Simulation summary

copper in Fm-3m, unsupported (100) film with a thickness of 3.93 nm, made, thickness 22 ML, temperature 300 K, current direction [011] / RPBE on rescaled r2SCAN geometries (remark: not checked against measurements) / G<sub>ball</sub>/W 57.8 G₀/nm / ballistic Landauer conductance per cross-sectional area G/A 1.11 ×10¹⁵ S/m² / Sharvin conductance per unit area relative to the bulk value 0.991 / conductivity ratio σ/σ<sub>bulk</sub> assuming equal, constant relaxation times 0.952
gas-phase dissociation ZrCl2(OMe) → ZrCl(OMe) + Cl / ωB97M-V//ωB97X-D3(BJ) (remark: not checked against measurements; a ground state's spin is unsure) / D_0 5.42 eV
gaseous MoCp(NO), name: (cyclopentadienyl)(nitrosyl)molybdenum / ωB97M-V without VV10//ωB97X-D3(BJ) (remark: a ground state's spin is unsure; spin-contaminated) / magnitude of the dipole moment 4.39 D
GeAsSe in Pnna, interstitial P / DD-RSH-CAM (remark: a lower state may be missing; a charge may not be stable; this method missed its lab check) / (1+/0) CTL above the VBM 0.92 eV / (1+/0) CTL below the CBM 1.56 eV / (0/1−) CTL above the VBM 1.14 eV / (0/1−) CTL below the CBM 1.34 eV
reaction Ru(C6H6)(chd)* → Ru(cyclo[CH2CHCHCHCHCH])(C6H6)* + H* on Ru(0001) precovered with 7.5 NH per nm², 1.59 nm² cell, chd: 1,3-cyclohexadiene / optB88-vdW//rev-vdW-DF2 (remark: the same calculation in rev-vdW-DF2 missed its lab check on clean surfaces' barriers; any barrier to entering the layer is left out) / TS energy vs. gas-phase reactant -0.02 eV
lone iron atom on a free-standing one-layer 1T-HfS<sub>2</sub> membrane with one missing S atom in the top face / HSE06+rVV10 on r2SCAN+rVV10 geometries (remark: not checked against measurements; assumes that the spin changes freely) / E<sub>a</sub> for penetration of the sheet from above, from the landing site 1.87 eV / out-of-plane diffusion barrier across the sheet from the bottom side, from the landing site 1.76 eV
180° domain wall of (100) orientation in Hf<sub>0.75</sub>Zr<sub>0.25</sub>O<sub>2</sub> in its polar orthorhombic Pca2_1 structure, with the tetragonal pattern kept and the polar layers in register, cations ordered with one Zr in each 12-atom cell / HSE06 on r2SCAN+rVV10 geometries (remark: not checked against measurements) / calculated band gap (of a single domain, on the supercell's k-mesh) 5.82 eV / calculated band gap (with the walls, on the supercell's k-mesh) 5.61 eV / VBM shift relative to a single domain 0.12 eV / ΔE<sub>CBM</sub> (vs. single domain) -0.09 eV
P substituting for Al at the coincidence interface of NiAl(110) with bcc Ta(110), most stable site, one solute atom per 0.70 nm², matched at 2:3 surface cells, rotated by 0°, Ta strained by 0.1% and 0.1% / r2SCAN meta-GGA (remark: an idealized interface, with no sites tried inside the Ta) / shortest P-Ni distance from the solute 2.29 angstrom / shortest P-Ta distance from the solute 2.61 angstrom / shortest P-Al distance from the solute 2.91 angstrom / QTAIM charge of the P solute -0.77 e / V<sub>Vor</sub>(P solute) 11.8 Å³
nickel monoaluminide in Pm-3m, sheared along [-1-11] on (112), cell otherwise free to relax / r2SCAN meta-GGA / initial shear modulus 55 GPa
the reaction AlBrCl* → AlBr* + Cl* on Al-terminated γ-TiAl(110) / harmonic transition-state theory on r2SCAN+rVV10//rev-vdW-DF2 (remark: the same calculation in rev-vdW-DF2 missed its lab check on barriers; the slab's lower magnetic state isn't used) / 200 °C forward rate constant, log10(k/s⁻¹) 8.5 / 300 °C forward rate constant, log10(k/s⁻¹) 9.2 / 400 °C forward rate constant, log10(k/s⁻¹) 9.7 / log10 k<sub>b</sub> (s⁻¹ per site, unit coverages) at 300 °C 11.6
ionizing electron–SnF<sub>2</sub>(OH)<sub>2</sub> collision producing SnF<sub>2</sub>(OH) + OH⁺ + 2e in the gas phase / r2SCAN-D4//ωB97X-D3(BJ) (remark: not checked against measurements) / thermodynamic threshold energy at 0 K 16.49 eV
pair of neutral B and Br atoms in vacuum, spin treatment: unrestricted, state: lowest found / scalar-relativistic r2SCAN / 2M_S at R = 0.9 Å 0.00 / 2M_S at R = 1 Å 0.00 / 2M_S at R = 1.1 Å 0.00 / 2M_S at R = 1.2 Å 0.00 / 2M_S at R = 1.3 Å 0.00 / 2M_S at R = 1.4 Å 0.00
Zr in place of Hf at the 180° domain wall on (010) in polar orthorhombic (Pca21) HfO2, with the tetragonal pattern reversed and the polar layers in register, which is locally Pbca, charge 0, defect at (0, 0, 0) of the non-polar parent's cell, one defect per 53 Å² of wall, wall moving with oxygen crossing the cation plane / LDA on r2SCAN+rVV10 geometries (remark: not checked against measurements) / domain-wall step barrier through the defect, easier direction 0.840 eV / activation energy for the domain wall to step through the defect (harder direction) 0.846 eV / ΔE<sub>barrier</sub> for the DW to pass the defect, overall, easier direction 0.847 eV / highest overall energy barrier for domain-wall motion past the defect in the harder direction 0.848 eV / total barrier to moving the same area of domain wall with no defect present 0.840 eV
adsorbate-free Rh (111) facet, intact adsorbed H2O2, areal coverage of 1.01 per square nanometer / r2SCAN on r2SCAN+rVV10 geometries (remark: at best metastable, as a reacted form is lower) / work function after adsorption 5.15 eV
Ta<sub>6</sub>S in P-1, r2SCAN-optimized geometry with lattice parameters a < c < b / HSE06 hybrid DFT / average carrier speed at the Fermi level 3.05 ×10⁵ m/s
Sn<sub>5</sub>Na in P-42<sub>1</sub>m, r2SCAN-relaxed structure / r2SCAN meta-GGA / ballistic conductance per unit area across the (001) plane 0.0338 ×10¹⁵ S/m² / ballistic conductance per unit area across the (100) plane 0.277 ×10¹⁵ S/m² / ballistic conductance per unit area across the (110) plane 0.324 ×10¹⁵ S/m² / ballistic conductance per unit area across the (101) plane 0.230 ×10¹⁵ S/m² / ballistic conductance per unit area across the (111) plane 0.293 ×10¹⁵ S/m²
monoclinic HfO2 in P21/c, Ag on Hf's site, net spin 1 μB at charge -2 and 0 μB at charge -3 / HSE06 hybrid DFT (remark: the host also self-traps holes; such barriers missed their lab check, and real ones can be far lower) / Marcus activation energy for hole capture by the defect in charge state -3 0.67 eV
4H-silicon carbide, Pt<sub>i</sub>, total spin moment of 1 μB in the +1 charge state and 0 μB in the 0 charge state / HSE06 + one-dimensional multiphonon theory (remark: other routes probably dominate; such values missed their lab check badly, and real capture can be far faster) / σ<sub>n</sub>(T = 300 K) for direct multiphonon capture of an electron at a defect of charge +1 5.6e-21 cm² / σ<sub>n</sub>(T = 150 K) for direct multiphonon capture of an electron at a defect of charge +1 8.5e-22 cm² / σ<sub>n</sub>(T = 450 K) for direct multiphonon capture of an electron at a defect of charge +1 3.4e-20 cm² / electron capture coefficient C<sub>n</sub> at 300 K by direct multiphonon capture, initial charge state +1 1.1e-13 cm³/s / thermal activation energy of σ<sub>n</sub> near 300 K, electron capture at q = +1 0.10 eV
InGaZnO<sub>4</sub> in the amorphous phase, H atom (neighbours Ga at 1.59 Å (which has 3 O), Zn at 1.88 Å (4 O); nearest O at 2.59 and 2.79 Å) at an O vacancy holding one H (charge -1; as H on metal; the missing O was bonded to 1 In, 1 Ga and 1 Zn; nearest metals Ga at 1.8 Å, Zn at 2.1 Å, In at 2.6 Å, Zn at 2.7 Å and Zn at 3.3 Å) / HSE06 on r2SCAN geometries (remark: such values missed their lab check, which had only other elements; a learned potential made the glass; it may ionize in a larger cell; metals trap two of the electrons, and in HSE06 such forms are almost never as stable as charge +1; includes a lasting rearrangement of the glass) / nuclear quadrupole coupling constant C_Q of ²H 0.076 MHz / EFG asymmetry parameter η 0.27
clean NiSi(010) (Pnma setting, b the shortest axis), C atom (bonded to 2 H, O and C) of intact adsorbed EtOH, areal coverage of 0.89 per square nanometer / RPBE ΔSCF on r2SCAN+rVV10 geometries (remark: not checked against measurements; the thin slab distorts; the surface is metastable, as it has a lower form) / core-level C 1s binding-energy shift (relative to C bonded to 2 H, O and C in gaseous EtOH, after adding the adsorbate-free surface's work function) -0.74 eV
gaseous ZrF2(NH2), name: amidodifluorozirconium / binary-encounter-Bethe (BEB) theory on Hartree-Fock orbitals with an ωB97M-V threshold (remark: not checked against measurements; Hartree-Fock's electronic state may differ from DFT's) / total ionisation cross section σ<sub>ion</sub> for 8 eV electrons 0.122 Å² / total ionisation cross section σ<sub>ion</sub> for 10 eV electrons 0.433 Å² / total ionisation cross section σ<sub>ion</sub> for 12 eV electrons 0.763 Å² / total ionisation cross section σ<sub>ion</sub> for 15 eV electrons 1.35 Å² / total ionisation cross section σ<sub>ion</sub> for 20 eV electrons 2.72 Å² / total ionisation cross section σ<sub>ion</sub> for 30 eV electrons 5.12 Å²
β-gallium(III) oxide, Er<sub>Ga</sub>, neutral defects on octahedrally coordinated Ga sites at 1×10²⁰ cm⁻³ / HSE06 (partly with r2SCAN force constants) + T-matrix and Boltzmann transport (remark: the same calculation in r2SCAN missed its lab check; the longest shear waves are probably too slow) / ⟨τ<sub>ph</sub>-def⁻¹⟩ at 1 THz 0.49 ns⁻¹
SiHMe3 adsorbed on Si(100)-(2×1), with one NH2 and one H on each dimer, and every NH2 on the same side of the row, coverage 0.85 per nm², intact / r2SCAN+rVV10 / minimum non-bonding H···H separation, adsorbate to surface 2.21 angstrom
the gas-phase abstraction MoCl4 + CH3 → MoCl3 + CH3Cl / PBE0-D3(BJ)//ωB97X-D3(BJ) (remark: the same calculation in ωB97M-V missed its lab check on transition metals' reaction enthalpies) / reaction enthalpy ΔH<sub>r</sub> (298 K) -16.4 kJ/mol